First-principles data

W-O bond breaking by H2O, with assistance from NH3, in the water-solvated WO2(OH)-OWO2OH cluster model of WO3, explicit solvation by 3 extra waters, 1 molar etchant, hydrolytic mechanism / ωB97M-V/SMD//B3LYP-D4 (remark: this method missed its lab check; includes the metal's uptake of water; the metal may hold too few waters; forms with a further bridge, which can be much lower, were left out) / ΔG_PC relative to isolated reactants (T = 25 °C): -53.8 kJ/mol
the aqueous cleavage of the Si-H bond of SiH(NH2)2-H (a cluster model of hydrogen-rich nitride or polysilazane) by OH⁻, 3 further explicit waters, etchant at 1 mol/L, associative path / ωB97M-V/SMD//B3LYP-D4 (remark: this method missed its lab check) / ΔG_PC relative to isolated reactants (T = 25 °C): -72.7 kJ/mol
aqueous cleavage of the Si-N bond of SiCl(OH)2-NHSiH3 (a cluster model of nitride with leftover Cl) by water (helped by NH3), explicit solvation by 3 further H2O, 1 mol dm⁻³ etchant, by an associative mechanism / ωB97M-V/C-PCM//B3LYP-D4 (remark: this method missed its lab check) / ΔG_PC relative to isolated reactants (T = 25 °C): -17.2 kJ/mol
NH3-promoted aqueous hydrolysis of the Si-Si bond of SiHF2-SiH3 (Si cluster model), explicit solvation by 3 further H2O, 1 mol dm⁻³ etchant, by an associative mechanism / r2SCAN-D4/SMD//B3LYP-D4 (remark: this method missed its lab check) / ΔG_PC relative to isolated reactants (T = 25 °C): -138.2 kJ/mol